Calculated properties

Q: What does PBEsol give for the Li-Bi compound Li3Bi (space group Fm-3m, No. 225) (constrained to the Li3Zn lattice)?
A: The wavenumber of the lowest-lying optical phonon at the Brillouin zone centre (negative if imaginary) is 223.2 1/cm.

Task: estimate the PBEsol result for the Cu-Co-Al compound CuCoAl (space group Pmmm, No. 47).
Answer: wavenumber of the lowest-lying optical phonon at the Brillouin zone centre (negative if imaginary) 117.5 1/cm

Task: estimate the PET-OMat-S (machine-learned potential) result for ReO3-type WO3 (-0.5% biaxial strain parallel to (001)).
Answer: wavenumber of the lowest-lying optical phonon at the Brillouin zone centre (negative if imaginary) 48.29 1/cm

Task: estimate the r2SCAN result for 2H-GaSb.
Answer: wavenumber of the lowest-lying optical phonon at the Brillouin zone centre (negative if imaginary) 42.54 1/cm

Q: What does PBEsol give for Ga2PAs (space group Pmn21) (+2% biaxial strain in the (001) plane)?
A: The wavenumber of the lowest-lying optical phonon at the Brillouin zone centre (negative if imaginary) is 73.75 1/cm.

Q: What does PET-OMAD-S (machine-learned potential) give for the Au-In-Bi compound Au2In3Bi (space group R3m, No. 160)?
A: The wavenumber of the lowest-lying optical phonon at the Brillouin zone centre (negative if imaginary) is 29.72 1/cm.

Task: estimate the MACE-MPA-0 (machine-learned potential) result for a 2D sheet of tin selenide (SnSe).
Answer: wavenumber of the lowest-lying optical phonon at the Brillouin zone centre (negative if imaginary) 42.80 1/cm

Task: estimate the EAM (force field) result for Zr2Ni (space group I4/mcm) (at 4 GPa).
Answer: wavenumber of the lowest-lying optical phonon at the Brillouin zone centre (negative if imaginary) 100.4 1/cm

Q: What does PET-OMat-S (machine-learned potential) give for the Pt-Ni-Ga-Al compound PtNi2GaAl2 (space group Cmmm, No. 65)?
A: The wavenumber of the lowest-lying optical phonon at the Brillouin zone centre (negative if imaginary) is 72.65 1/cm.

Q: What does r2SCAN+rVV10 give for HgSO4 (space group F-43m, No. 216)?
A: The wavenumber of the lowest-lying optical phonon at the Brillouin zone centre (negative if imaginary) is -144.0 1/cm.

Q: What does PET-OMAD-S (machine-learned potential) give for the Ag-In-Au-Bi compound Ag9InAuBi (space group P3m1, No. 156)?
A: The wavenumber of the lowest-lying optical phonon at the Brillouin zone centre (negative if imaginary) is 51.34 1/cm.

Q: What does LDA give for ZrCoBi (space group F-43m) (+1.5% uniaxial strain along [110], other dimensions held)?
A: The wavenumber of the lowest-lying optical phonon at the Brillouin zone centre (negative if imaginary) is 176.8 1/cm.

Q: What does PET-OMat-S (machine-learned potential) give for Ga2PSb (space group P3m1, No. 156)?
A: The wavenumber of the lowest-lying optical phonon at the Brillouin zone centre (negative if imaginary) is 51.46 1/cm.

Q: What does SevenNet-l3i5+D3(BJ) (machine-learned potential) give for indium gallium selenide (InGa3Se4) (space group P3m1, No. 156) (-1.5% biaxial strain parallel to (0001))?
A: The wavenumber of the lowest-lying optical phonon at the Brillouin zone centre (negative if imaginary) is 18.02 1/cm.

Q: What does PBEsol give for silver manganese silicide (Ag2MnSi) (space group Fm-3m, No. 225)?
A: The wavenumber of the lowest-lying optical phonon at the Brillouin zone centre (negative if imaginary) is 117.9 1/cm.

Task: estimate the vdW-DF result for HfSSe (space group P3m1).
Answer: wavenumber of the lowest-lying optical phonon at the Brillouin zone centre (negative if imaginary) 92.36 1/cm

Task: estimate the PBEsol result for Ti2MoAl (space group Fm-3m).
Answer: wavenumber of the lowest-lying optical phonon at the Brillouin zone centre (negative if imaginary) 167.7 1/cm

Task: estimate the PET-OMAD-S+D3(BJ) (machine-learned potential) result for Sn4S7Se (space group R3m, No. 160).
Answer: wavenumber of the lowest-lying optical phonon at the Brillouin zone centre (negative if imaginary) 53.72 1/cm

Task: estimate the PBEsol result for Al3P2As (space group P3m1, No. 156) (uniaxially strained by +1% along [0001]).
Answer: wavenumber of the lowest-lying optical phonon at the Brillouin zone centre (negative if imaginary) 75.14 1/cm and ε_∞ (isotropic average) 8.730

Q: What does GFN1-xTB (tight binding) give for 1T-NbSe2 (-1% biaxial strain parallel to (0001))?
A: The wavenumber of the lowest-lying optical phonon at the Brillouin zone centre (negative if imaginary) is 107.4 1/cm.

Q: What does PBE give for the Y-Al compound YAl2 (space group Fd-3m, No. 227) (+1% (001) biaxial strain, out-of-plane dimension fixed)?
A: The wavenumber of the lowest-lying optical phonon at the Brillouin zone centre (negative if imaginary) is 150.2 1/cm.

Q: What does LDA give for MgTi (space group R-3m)?
A: The wavenumber of the lowest-lying optical phonon at the Brillouin zone centre (negative if imaginary) is 119.2 1/cm.

Q: What does LDA give for Cd2STe (space group P3m1) (+3% biaxial strain in the (0001) plane, other dimensions held)?
A: The wavenumber of the lowest-lying optical phonon at the Brillouin zone centre (negative if imaginary) is 35.70 1/cm.

Q: What does SevenNet-0 (machine-learned potential) give for La3Au4 (space group R-3)?
A: The wavenumber of the lowest-lying optical phonon at the Brillouin zone centre (negative if imaginary) is 34.76 1/cm.